Calculated properties

When an O atom (bonded to 4 Zn; 3.03 Å from the defect) at an O vacancy holding one H (charge -1; as H on metal; the missing O was bonded to 1 In and 3 Zn; nearest metals Zn at 1.8 Å, Zn at 2.2 Å, In at 2.3 Å, Zn at 2.5 Å and Zn at 3.1 Å) in indium zinc oxide (amorphous, 1 In per 5 Zn) is calculated with r²SCAN (remark: not checked against measurements; a learned potential made the glass; it may ionize in a larger cell; metals trap two of the electrons, and in HSE06 such forms are almost never as stable as charge +1; without the cell's charged background, about 0.2 eV higher per unit of positive charge; with the core hole its sign may differ), the initial-state oxygen 1s core-electron binding energy minus its mean value in the film without defects is -0.01 eV and the initial-state O 1s core-level binding energy shift relative to the same atom in the defect-free structure is -0.02 eV.